First-principles data

MeOH adsorbed on amorphous InGaZnO4 with 6.9 OH per nm², coverage 0.86 per nm², intact
functional: r2SCAN+rVV10
remark: one small patch, and a learned potential made the glass; the surface is metastable, as it has a lower form; at best metastable, as a reacted form is lower in r2SCAN+rVV10
Bader net charge on the adsorbed molecule or its fragments: 0.02 e
vacuum level shift ΔE_vac due to adsorption: -0.37 eV